First-principles data

magnesium selenite (MgSeO3) (Pnma), neutral Se monovacancy (V(Se)), Se-rich | r2SCAN | change in total magnetic moment: 0.0 μ_B
Na3Tm2InSe6 (C2/m), In vacancy | r2SCAN+rVV10 with HSE06 band edges (remark: further charges may be stable; 4f levels left out) | ε(3−/2−) − E_v: 1.23 eV | E_c − ε(3−/2−): 0.98 eV
β-GeSe2 (P21/c), Se on Ge's site, site 4e at 0.16 0.5 0.3 | HSE06 (remark: further charges may be stable) | ε(0/2+) − E_v: 0.69 eV | E_c − ε(0/2+): 1.82 eV | ε(2−/0) − E_v: 1.95 eV | E_c − ε(2−/0): 0.56 eV
Ga3AlO6 (P-1), N on O's site, site 2i at 0.45 0.35 0.94 | r2SCAN with HSE06 band edges (remark: further charges may be stable) | ZPL (e⁻ capture at q = 0): 2.70 eV | relaxation energy for electron capture in charge state 0: 1.20 eV | ⟨ħω⟩ (e⁻ capture, initial q = 0): 66 meV | Huang–Rhys factor (lower bound) for electron capture in the 0 charge state: 18.3 | classical electron capture barrier ΔE_b (initial charge 0): 0.47 eV | luminescence band maximum for radiative capture of an electron by the defect with charge 0: 1.50 eV
Ag0.067Sr0.933O (Fm-3m), random-alloy phase | r2SCAN | average magnitude of the local Ag spin moment (atomic spheres): 0.31 μ_B
AgScSe2 (P-3m1), (10-12) surface, top layer Se, then AgSc, from the bulk band edges | r2SCAN | electron affinity: 4.48 eV
Ca2O8Ti3 (C2/m), interstitial Ca (Ca(i)) | HSE06 (remark: further charges may be stable) | ε(1+/2+) − E_v: 3.87 eV | E_c − ε(1+/2+): 0.55 eV
Mg3O6W (R-3), interstitial W (W(i)) | HSE06 (remark: further charges may be stable) | ε(4+/6+) − E_v: 2.25 eV | E_c − ε(4+/6+): 2.56 eV | ε(2+/4+) − E_v: 2.90 eV | E_c − ε(2+/4+): 1.90 eV | ε(1+/2+) − E_v: 3.53 eV | E_c − ε(1+/2+): 1.28 eV
hexagonal perovskite Ba5Nb4O15, Ba vacancy diffusion, ion charge: 2, path: the easiest | HSE06 on a learned potential's paths | migration barrier: 0.92 eV
C54 titanium digermanide, Ge diffusing interstitially, path: the easiest | r2SCAN on a learned potential's paths | migration barrier: 0.02 eV
AgIn2PSe2 (I-4m2), Cr substitutional on In (Cr(In)), in the growth that favours it most | r2SCAN+rVV10 with HSE06 band edges (remark: further charges may be stable) | formation energy ΔE_f with the Fermi level at the center of the bandgap: 1.63 eV
lithium hexafluorohafnate (Li2HfF6) (P-31m), S substitutional on F (S(F)) | HSE06 (remark: further charges may be stable) | ε(1−/0) − E_v: 5.21 eV | E_c − ε(1−/0): 4.69 eV